{"compound": "AlIn4P2Sb3", "space_group": "#5", "system": "+5.4% shear deformation between [001] and [010]", "method": "PET-OMAD-S (machine-learned potential)", "ΔE vs. the undeformed cell [meV atom⁻¹]": 8.408, "shear stress component [GPa]": 1.686}